Simulation summary

| compound | space group | case | method | remark | net unpaired spin on all copper atoms combined [electrons] | net unpaired spin on all nitrogen atoms combined [electrons] | net unpaired spin on all oxygen atoms combined [electrons] | net unpaired spin on all zinc atoms combined [electrons] |
|---|---|---|---|---|---|---|---|---|
| wurtzite ZnO | P63mc | Cu on Zn's site next to N on O's site, charge +3, spin 1/2, about Cs symmetry | HSE | may be spin-contaminated | -0.48 | 1.06 | 0.38 | 0.04 |